## (O₂)FeF₆ in #2
r2SCAN+rVV10 results
average partial charge on iron by Bader partitioning: 2.28 e
average partial charge on oxygen by Bader partitioning: 0.32 e
average partial charge on fluorine by Bader partitioning: -0.49 e

## Tl₂NiPd₃Se₆ in #164
r2SCAN results
average partial charge on thallium by Bader partitioning: 0.56 e
average partial charge on nickel by Bader partitioning: 0.55 e
average partial charge on palladium by Bader partitioning: 0.12 e
average partial charge on selenium by Bader partitioning: -0.34 e

## YPoI in #59
r2SCAN+rVV10 results
average partial charge on yttrium by Bader partitioning: 1.86 e
average partial charge on polonium by Bader partitioning: -1.18 e
average partial charge on iodine by Bader partitioning: -0.68 e

## Rb₃MoF₆ in #14
r2SCAN+U results
average partial charge on rubidium by Bader partitioning: 0.91 e
average partial charge on molybdenum by Bader partitioning: 2.15 e
average partial charge on fluorine by Bader partitioning: -0.81 e

## K₂SrInCl₅ in #36
r2SCAN+rVV10 results
average partial charge on potassium by Bader partitioning: 0.86 e
average partial charge on strontium by Bader partitioning: 1.62 e
average partial charge on indium by Bader partitioning: 0.76 e
average partial charge on chlorine by Bader partitioning: -0.82 e

## Au₂Zn₃Al in #63
r2SCAN results
average partial charge on gold by Bader partitioning: -1.18 e
average partial charge on zinc by Bader partitioning: 0.24 e
average partial charge on aluminum by Bader partitioning: 1.63 e

## RbPaTiO₅ in #15
r2SCAN results
average partial charge on rubidium by Bader partitioning: 0.86 e
average partial charge on protactinium by Bader partitioning: 3.02 e
average partial charge on titanium by Bader partitioning: 2.24 e
average partial charge on oxygen by Bader partitioning: -1.22 e

## ScRh5In4 in P4/mmm
r2SCAN results
average partial charge on scandium by Bader partitioning: 1.59 e
average partial charge on rhodium by Bader partitioning: -0.84 e
average partial charge on indium by Bader partitioning: 0.66 e